Computed values

We ran r²SCAN+rVV10 on FeNi6Al (P4/mmm) and found that its net magnetization is 0.8 μB/atom. We ran DFT (PBE) on L12 Ni3Mn (Pm-3m) and found that its net magnetization is 1.2 μB/atom. In experiments on it, the saturation moment per atom is 1.1 μB (Cu3Au(L1_2) type, ordered, extrapolated to 0 K, highest reported value).